Computed values

unimolecular rate theory on ωB97M(2)//PBE0-D3(BJ) gives gaseous CH2C(OH)CHCO (10 Pa partial pressure, N<sub>2</sub> buffer gas at 100 Pa) (remark: the same calculation in ωB97M-V missed its lab check on main-group rates; faster routes may be missing; the fastest channel needs a change of spin, so may be far slower; a species has a lower, rearranged form) a log10 of an upper bound on the total one-step unimolecular decomposition rate in s⁻¹ (100 °C) of -21.8, a log10 of an upper bound on the total one-step unimolecular decomposition rate in s⁻¹ (200 °C) of -13.3, a log10 of an upper bound on the total one-step unimolecular decomposition rate in s⁻¹ (300 °C) of -7.8, a log10 of an upper bound on the total one-step unimolecular decomposition rate in s⁻¹ (400 °C) of -4.0 and a temperature at which an upper bound on the total one-step unimolecular decomposition rate reaches 0.01 s⁻¹ of 475 °C.
unimolecular rate theory on ωB97M-V//PBE0-D3(BJ) predicts that gaseous Si(CH3)3(OCH(CH2N(CH3)2)(CH3)) (10 Pa partial pressure, N<sub>2</sub> buffer gas at 100 Pa) (remark: this method missed its lab check on main-group rates; faster routes may be missing) has a log10 of an upper bound on the total one-step unimolecular decomposition rate in s⁻¹ (100 °C) of -22.7, a log10 of an upper bound on the total one-step unimolecular decomposition rate in s⁻¹ (200 °C) of -13.8, a log10 of an upper bound on the total one-step unimolecular decomposition rate in s⁻¹ (300 °C) of -7.6, a log10 of an upper bound on the total one-step unimolecular decomposition rate in s⁻¹ (400 °C) of -3.2 and a temperature at which an upper bound on the total one-step unimolecular decomposition rate reaches 0.01 s⁻¹ of 435 °C.
unimolecular rate theory on ωB97M(2)//PBE0-D3(BJ) gives gaseous Cu(hfac)2 (10 Pa in 100 Pa of N2, hfac: hexafluoroacetylacetonate) (remark: the same calculation in ωB97M-V missed its lab check on main-group rates) a log10 of an upper bound on the total one-step unimolecular decomposition rate in s⁻¹ (100 °C) of -16.5, a log10 of an upper bound on the total one-step unimolecular decomposition rate in s⁻¹ (200 °C) of -8.5, a log10 of an upper bound on the total one-step unimolecular decomposition rate in s⁻¹ (300 °C) of -3.4, a log10 of an upper bound on the total one-step unimolecular decomposition rate in s⁻¹ (400 °C) of 0.3 and a temperature at which an upper bound on the total one-step unimolecular decomposition rate reaches 0.01 s⁻¹ of 335 °C.
unimolecular rate theory on ωB97M-V//PBE0-D3(BJ) predicts that gaseous CHCCCH (10 Pa in 100 Pa of N2) (remark: this method missed its lab check on main-group rates; faster routes may be missing) has a log10 of an upper bound on the total one-step unimolecular decomposition rate in s⁻¹ (100 °C) of -58.1, a log10 of an upper bound on the total one-step unimolecular decomposition rate in s⁻¹ (200 °C) of -42.1, a log10 of an upper bound on the total one-step unimolecular decomposition rate in s⁻¹ (300 °C) of -31.8 and a log10 of an upper bound on the total one-step unimolecular decomposition rate in s⁻¹ (400 °C) of -24.5.